isolated neutral Cl–Br atom pair, minimum-energy electronic state among those found by scalar-relativistic r2SCAN → HOMO energy at 0.5 Å -3.32 eV, HOMO energy at 0.6 Å -4.37 eV, HOMO energy at 0.7 Å -3.64 eV, HOMO energy at 0.8 Å -3.89 eV, HOMO energy at 0.9 Å -3.97 eV, HOMO energy at 1 Å -4.09 eV
Ru(Me-amd)2(CO) adsorbed on Ru(0001), Me-amd: N,N'-dimethylacetamidinate by rev-vdW-DF2 (remark: this method missed its lab check) → E_form (ref. Ru(s), CH4(g), NH3(g), H2O(g), H2(g)) 7.37 eV